| Compound | Case | Functional | Remark | Result |
|---|---|---|---|---|
| B + C system (two neutral atoms in free space) | lowest-energy state found, zero impact parameter, as a function of c.m. collision energy | scalar-relativistic LDA | not checked against measurements | minimum interatomic separation R_min in a collision at 1 eV 1.021 Å; minimum interatomic separation R_min in a collision at 3 eV 0.979 Å; minimum interatomic separation R_min in a collision at 10 eV 0.878 Å; minimum interatomic separation R_min in a collision at 30 eV 0.724 Å; minimum interatomic separation R_min in a collision at 100 eV 0.4868 Å; minimum interatomic separation R_min in a collision at 300 eV 0.3136 Å |
| Sb + Os system (two neutral atoms in free space) | lowest-energy state found, zero impact parameter, as a function of c.m. collision energy | scalar-relativistic PBE0 | not checked against measurements; lacks spin-orbit coupling, which matters here | minimum interatomic separation R_min in a collision at 1 eV 1.940 Å; minimum interatomic separation R_min in a collision at 3 eV 1.870 Å; minimum interatomic separation R_min in a collision at 10 eV 1.724 Å; minimum interatomic separation R_min in a collision at 30 eV 1.526 Å; minimum interatomic separation R_min in a collision at 100 eV 1.255 Å; minimum interatomic separation R_min in a collision at 300 eV 1.003 Å |
| Sr + Te system (two neutral atoms in free space) | lowest-energy state found, zero impact parameter, as a function of c.m. collision energy | scalar-relativistic r2SCAN | not checked against measurements | minimum interatomic separation R_min in a collision at 1 eV 2.156 Å; minimum interatomic separation R_min in a collision at 3 eV 2.063 Å; minimum interatomic separation R_min in a collision at 10 eV 1.859 Å; minimum interatomic separation R_min in a collision at 30 eV 1.579 Å; minimum interatomic separation R_min in a collision at 100 eV 1.245 Å; minimum interatomic separation R_min in a collision at 300 eV 0.955 Å |
| Ti + Mn system (two neutral atoms in free space) | lowest-energy state found, zero impact parameter, as a function of c.m. collision energy | scalar-relativistic PBE0 | not checked against measurements | minimum interatomic separation R_min in a collision at 1000 eV 0.504 Å; minimum interatomic separation R_min in a collision at 3000 eV 0.3375 Å |
| Li + C system (two neutral atoms in free space) | lowest-energy state found, zero impact parameter, as a function of c.m. collision energy | scalar-relativistic r2SCAN | not checked against measurements | minimum interatomic separation R_min in a collision at 1000 eV 0.1348 Å; minimum interatomic separation R_min in a collision at 3000 eV 0.0615 Å |
| Si + Sb system (two neutral atoms in free space) | lowest-energy state found, zero impact parameter, as a function of c.m. collision energy | scalar-relativistic r2SCAN | not checked against measurements | minimum interatomic separation R_min in a collision at 1 eV 1.809 Å; minimum interatomic separation R_min in a collision at 3 eV 1.730 Å; minimum interatomic separation R_min in a collision at 10 eV 1.565 Å; minimum interatomic separation R_min in a collision at 30 eV 1.332 Å; minimum interatomic separation R_min in a collision at 100 eV 1.036 Å; minimum interatomic separation R_min in a collision at 300 eV 0.796 Å |
| an isolated pair of neutral Mo and Ta atoms | lowest electronic state found, head-on collision, by centre-of-mass energy | scalar-relativistic MP2 | not checked against measurements; lacks spin-orbit coupling, which matters here; less sure, as one determinant describes the pair poorly; far from CCSD(T), as second order isn't enough | minimum interatomic separation R_min in a collision at 1 eV 1.579 Å; minimum interatomic separation R_min in a collision at 3 eV 1.549 Å; minimum interatomic separation R_min in a collision at 10 eV 1.471 Å; minimum interatomic separation R_min in a collision at 30 eV 1.339 Å |
| Fe + Os system (two neutral atoms in free space) | lowest-energy state found, zero impact parameter, as a function of c.m. collision energy | scalar-relativistic ωB97M-V | not checked against measurements | minimum interatomic separation R_min in a collision at 300 eV 0.849 Å; minimum interatomic separation R_min in a collision at 1000 eV 0.643 Å; minimum interatomic separation R_min in a collision at 3000 eV 0.467 Å |
| Mn + Os system (two neutral atoms in free space) | lowest-energy state found, zero impact parameter, as a function of c.m. collision energy | scalar-relativistic MP2 | not checked against measurements; lacks spin-orbit coupling, which matters here; less sure, as one determinant describes the pair poorly; far from CCSD(T), as second order isn't enough | minimum interatomic separation R_min in a collision at 10 eV 1.413 Å |
| Ti + Br system (two neutral atoms in free space) | lowest-energy state found, zero impact parameter, as a function of c.m. collision energy | scalar-relativistic ωB97M-V | not checked against measurements | minimum interatomic separation R_min in a collision at 1 eV 1.778 Å; minimum interatomic separation R_min in a collision at 3 eV 1.704 Å; minimum interatomic separation R_min in a collision at 10 eV 1.546 Å; minimum interatomic separation R_min in a collision at 30 eV 1.328 Å; minimum interatomic separation R_min in a collision at 100 eV 1.045 Å; minimum interatomic separation R_min in a collision at 300 eV 0.795 Å |
| Ar + Bi system (two neutral atoms in free space) | lowest-energy state found, zero impact parameter, as a function of c.m. collision energy | scalar-relativistic PBE0 | not checked against measurements | minimum interatomic separation R_min in a collision at 300 eV 0.892 Å; minimum interatomic separation R_min in a collision at 1000 eV 0.638 Å; minimum interatomic separation R_min in a collision at 3000 eV 0.4445 Å |
| S + Zn system (two neutral atoms in free space) | lowest-energy state found, zero impact parameter, as a function of c.m. collision energy | scalar-relativistic CCSD(T) | not checked against measurements | minimum interatomic separation R_min in a collision at 1 eV 1.663 Å; minimum interatomic separation R_min in a collision at 3 eV 1.568 Å; minimum interatomic separation R_min in a collision at 10 eV 1.390 Å; minimum interatomic separation R_min in a collision at 30 eV 1.168 Å; minimum interatomic separation R_min in a collision at 100 eV 0.902 Å; minimum interatomic separation R_min in a collision at 300 eV 0.693 Å |
| C + Se system (two neutral atoms in free space) | lowest-energy state found, zero impact parameter, as a function of c.m. collision energy | scalar-relativistic LDA | not checked against measurements | minimum interatomic separation R_min in a collision at 1000 eV 0.375 Å; minimum interatomic separation R_min in a collision at 3000 eV 0.2295 Å |
| an isolated pair of neutral Sc and Zr atoms | lowest electronic state found, head-on collision, by centre-of-mass energy | scalar-relativistic r2SCAN | not checked against measurements; r2SCAN's free Zr atom has a configuration that isn't the lowest in CCSD(T) | minimum interatomic separation R_min in a collision at 1 eV 1.796 Å; minimum interatomic separation R_min in a collision at 3 eV 1.699 Å; minimum interatomic separation R_min in a collision at 10 eV 1.529 Å; minimum interatomic separation R_min in a collision at 30 eV 1.314 Å; minimum interatomic separation R_min in a collision at 100 eV 1.046 Å; minimum interatomic separation R_min in a collision at 300 eV 0.810 Å |
| an isolated pair of neutral Be and Ti atoms | lowest electronic state found, head-on collision, by centre-of-mass energy | scalar-relativistic Hartree-Fock | not checked against measurements | minimum interatomic separation R_min in a collision at 1 eV 2.129 Å; minimum interatomic separation R_min in a collision at 3 eV 1.716 Å; minimum interatomic separation R_min in a collision at 10 eV 1.256 Å; minimum interatomic separation R_min in a collision at 30 eV 0.939 Å; minimum interatomic separation R_min in a collision at 100 eV 0.686 Å; minimum interatomic separation R_min in a collision at 300 eV 0.4622 Å |
| an isolated pair of neutral Fe and Ga atoms | lowest electronic state found, head-on collision, by centre-of-mass energy | scalar-relativistic r2SCAN | not checked against measurements | minimum interatomic separation R_min in a collision at 1000 eV 0.535 Å; minimum interatomic separation R_min in a collision at 3000 eV 0.3807 Å |
| Ar + Xe system (two neutral atoms in free space) | lowest-energy state found, zero impact parameter, as a function of c.m. collision energy | scalar-relativistic CCSD(T) | the same calculation in r2SCAN missed its lab check on noble gases' repulsion below 80 eV | minimum interatomic separation R_min in a collision at 1 eV 2.711 Å; minimum interatomic separation R_min in a collision at 3 eV 2.372 Å; minimum interatomic separation R_min in a collision at 10 eV 1.967 Å; minimum interatomic separation R_min in a collision at 30 eV 1.569 Å; minimum interatomic separation R_min in a collision at 100 eV 1.189 Å; minimum interatomic separation R_min in a collision at 300 eV 0.875 Å |
| an isolated pair of neutral H and Xe atoms | lowest electronic state found, head-on collision, by centre-of-mass energy | scalar-relativistic MP2 | not checked against measurements | minimum interatomic separation R_min in a collision at 1000 eV 0.2114 Å; minimum interatomic separation R_min in a collision at 3000 eV 0.1126 Å |
| an isolated pair of neutral Y and Pb atoms | lowest electronic state found, head-on collision, by centre-of-mass energy | scalar-relativistic Hartree-Fock | not checked against measurements | minimum interatomic separation R_min in a collision at 300 eV 0.994 Å; minimum interatomic separation R_min in a collision at 1000 eV 0.739 Å; minimum interatomic separation R_min in a collision at 3000 eV 0.535 Å |
| H + W system (two neutral atoms in free space) | lowest-energy state found, zero impact parameter, as a function of c.m. collision energy | scalar-relativistic ωB97M-V | not checked against measurements | minimum interatomic separation R_min in a collision at 300 eV 0.3686 Å; minimum interatomic separation R_min in a collision at 1000 eV 0.2223 Å; minimum interatomic separation R_min in a collision at 3000 eV 0.1287 Å |
| F + Co system (two neutral atoms in free space) | lowest-energy state found, zero impact parameter, as a function of c.m. collision energy | scalar-relativistic CCSD(T) | not checked against measurements | minimum interatomic separation R_min in a collision at 1000 eV 0.3934 Å; minimum interatomic separation R_min in a collision at 3000 eV 0.2486 Å |
| Ne + Sn system (two neutral atoms in free space) | lowest-energy state found, zero impact parameter, as a function of c.m. collision energy | scalar-relativistic ωB97M-V | not checked against measurements | minimum interatomic separation R_min in a collision at 1000 eV 0.498 Å; minimum interatomic separation R_min in a collision at 3000 eV 0.3283 Å |
| Kr + Rb system (two neutral atoms in free space) | lowest-energy state found, zero impact parameter, as a function of c.m. collision energy | scalar-relativistic r2SCAN | not checked against measurements | minimum interatomic separation R_min in a collision at 1 eV 2.637 Å; minimum interatomic separation R_min in a collision at 3 eV 2.305 Å; minimum interatomic separation R_min in a collision at 10 eV 1.927 Å; minimum interatomic separation R_min in a collision at 30 eV 1.570 Å; minimum interatomic separation R_min in a collision at 100 eV 1.183 Å; minimum interatomic separation R_min in a collision at 300 eV 0.884 Å |
| Ga + Os system (two neutral atoms in free space) | lowest-energy state found, zero impact parameter, as a function of c.m. collision energy | scalar-relativistic Hartree-Fock | not checked against measurements; lacks spin-orbit coupling, which matters here | minimum interatomic separation R_min in a collision at 1 eV 2.040 Å; minimum interatomic separation R_min in a collision at 3 eV 1.899 Å; minimum interatomic separation R_min in a collision at 10 eV 1.656 Å; minimum interatomic separation R_min in a collision at 30 eV 1.409 Å; minimum interatomic separation R_min in a collision at 100 eV 1.127 Å |
| Ru + Ag system (two neutral atoms in free space) | lowest-energy state found, zero impact parameter, as a function of c.m. collision energy | scalar-relativistic CCSD(T) | not checked against measurements; less sure, as one determinant describes the pair poorly | minimum interatomic separation R_min in a collision at 3000 eV 0.4984 Å |
| Ru + Sn system (two neutral atoms in free space) | lowest-energy state found, zero impact parameter, as a function of c.m. collision energy | scalar-relativistic ωB97M-V | not checked against measurements | minimum interatomic separation R_min in a collision at 1 eV 1.941 Å; minimum interatomic separation R_min in a collision at 3 eV 1.861 Å; minimum interatomic separation R_min in a collision at 10 eV 1.696 Å; minimum interatomic separation R_min in a collision at 30 eV 1.482 Å; minimum interatomic separation R_min in a collision at 100 eV 1.210 Å; minimum interatomic separation R_min in a collision at 300 eV 0.952 Å |
| an isolated pair of neutral Mn and Fe atoms | lowest electronic state found, head-on collision, by centre-of-mass energy | scalar-relativistic r2SCAN | not checked against measurements | minimum interatomic separation R_min in a collision at 1000 eV 0.512 Å; minimum interatomic separation R_min in a collision at 3000 eV 0.3548 Å |
| He + Na system (two neutral atoms in free space) | lowest-energy state found, zero impact parameter, as a function of c.m. collision energy | scalar-relativistic Hartree-Fock | not checked against measurements | minimum interatomic separation R_min in a collision at 1000 eV 0.1462 Å; minimum interatomic separation R_min in a collision at 3000 eV 0.0699 Å |
| an isolated pair of neutral Cu and Xe atoms | lowest electronic state found, head-on collision, by centre-of-mass energy | scalar-relativistic MP2 | not checked against measurements | minimum interatomic separation R_min in a collision at 1 eV 2.099 Å; minimum interatomic separation R_min in a collision at 3 eV 1.882 Å; minimum interatomic separation R_min in a collision at 10 eV 1.629 Å; minimum interatomic separation R_min in a collision at 30 eV 1.381 Å; minimum interatomic separation R_min in a collision at 100 eV 1.107 Å |
| Ne + Ga system (two neutral atoms in free space) | lowest-energy state found, zero impact parameter, as a function of c.m. collision energy | scalar-relativistic MP2 | not checked against measurements | minimum interatomic separation R_min in a collision at 1 eV 1.977 Å; minimum interatomic separation R_min in a collision at 3 eV 1.649 Å; minimum interatomic separation R_min in a collision at 10 eV 1.338 Å; minimum interatomic separation R_min in a collision at 30 eV 1.098 Å; minimum interatomic separation R_min in a collision at 100 eV 0.859 Å; minimum interatomic separation R_min in a collision at 1000 eV 0.424 Å |
| Be + Mo system (two neutral atoms in free space) | lowest-energy state found, zero impact parameter, as a function of c.m. collision energy | scalar-relativistic Hartree-Fock | not checked against measurements | minimum interatomic separation R_min in a collision at 1000 eV 0.3536 Å; minimum interatomic separation R_min in a collision at 3000 eV 0.2112 Å |
| Ne + Pt system (two neutral atoms in free space) | lowest-energy state found, zero impact parameter, as a function of c.m. collision energy | scalar-relativistic MP2 | not checked against measurements | minimum interatomic separation R_min in a collision at 300 eV 0.740 Å; minimum interatomic separation R_min in a collision at 1000 eV 0.524 Å; minimum interatomic separation R_min in a collision at 3000 eV 0.3583 Å |